Calculated properties

HSE06 (partly with r²SCAN force constants) + T-matrix and Boltzmann transport run on zinc-blende GeSi in F-43m, W on Si's site, ordered model, neutral, 2 unpaired electrons, 1e20 defects/cm³ (remark: the same calculation in r2SCAN missed its lab check; leaves out scattering by the defect's spin or reorientation; from a small supercell, whose images affect the defect strongly; the real, disordered material conducts heat much less well) finished: mean phonon-defect scattering rate τ⁻¹ at 0.5 THz from the force-constant perturbation V_K alone = 0.017 ns⁻¹, mean phonon-defect scattering rate τ⁻¹ at 1 THz from the force-constant perturbation V_K alone = 0.31 ns⁻¹, mean phonon-defect scattering rate τ⁻¹ at 1.5 THz from the force-constant perturbation V_K alone = 1.9 ns⁻¹, mean phonon-defect scattering rate τ⁻¹ at 2 THz from the force-constant perturbation V_K alone = 9.0 ns⁻¹, mean phonon-defect scattering rate τ⁻¹ at 3 THz from the force-constant perturbation V_K alone = 110 ns⁻¹, mean phonon-defect scattering rate τ⁻¹ at 4 THz from the force-constant perturbation V_K alone = 61 ns⁻¹
transition-state theory on RPBE run on single Co adatom on Co(0001) with 25% of the surface-layer atoms replaced by Sn (remark: not checked against measurements; the added element's arrangement is assumed; the prefactor is assumed, and may be tenfold off) finished: per-path rate constant for adatom exchange with a surface atom at 25 °C = 5.1e-08 s⁻¹, per-path rate constant for adatom exchange with a surface atom at 100 °C = 0.00047 s⁻¹, per-path rate constant for adatom exchange with a surface atom at 250 °C = 15 s⁻¹, per-path rate constant for adatom exchange with a surface atom at 400 °C = 4900 s⁻¹
r²SCAN+rVV10 run on β-Si3N4(0001) with 6.0 OH and 6.0 NH per nm², reaction O-H* + Ru(cymene)(chd) → O-Ru(cymene)(chd·H)* (Ru(cymene)(chd) = (1,3-cyclohexadiene)(p-cymene)ruthenium), 1.50 nm² cell (remark: not checked against measurements; the slab has a lower form) finished: reaction energy from the separated reactants to the adsorbed products = -0.40 eV
r²SCAN+rVV10 run on H/Si(111) at a coverage of one H on every top-layer Si atom, etch step (*Si)3Si• + Cl2(g) → (*Si)3SiCl + Cl(g) (the dangling bond taking Cl from Cl2), simulation cell of 1.15 nm² (remark: not checked against measurements; other bonds change too) finished: desorption energy of the gas-phase product = 1.54 eV
rev-vdW-DF2 run on TiCpCl3 adsorbed on Al-terminated Al3Ti(110) finished: minimum bond length from adsorbed-species chlorine to surface aluminum = 2.45 Å, r_max(Ti–C), adsorbate-internal bonds = 2.38 Å, maximum C–C bond distance in the adsorbate = 1.42 Å, r_max(Ti–Cl), adsorbate-internal bonds = 2.38 Å
PBE0-D3(BJ) on r²SCAN+rVV10 geometries run on hydrogenated a-SiC containing 42 atom % H (Si40C44H60 supercell), reaction Si-Si + HCl → Si-Cl + H-Si of one molecule with one Si-Si bond, single representative site, bond length 2.4 Å, nearest neighbors 1 H, 1 C and 2 Si for the attacked Si and 3 C and 1 Si for the leaving Si, whose other bonds lie at 89°, 111° and 119° to the breaking bond (remark: the same calculation in r2SCAN+rVV10 missed its lab check on reaction energies; the glass is a bond-switching model) finished: net reaction energy E_rxn (reference: molecule in vacuum and empty glass matrix, negative values favorable) = 0.45 eV
r²SCAN+rVV10 run on monoclinic (P21/c) HfO2 with Al on 6.25% of the cation sites, Ti on 3.12% of the cation sites and compensating vacancies on 1.56% of the O sites, stress-free, one quasi-random Hf29Al2TiO63 cell finished: Al effective coordination number = 5.2, d_mean(Al), bond length = 1.923 Å, Hf effective coordination number = 6.5, d_mean(Hf), bond length = 2.116 Å, Ti effective coordination number = 5.1, d_mean(Ti), bond length = 1.962 Å
ωB97M-V/SMD//B3LYP-D4 with 12 explicit outer waters run on [NbF7]²⁻(aq), capped trigonal prismatic, singlet finished: total outer-water charge (IAO) = -0.33 e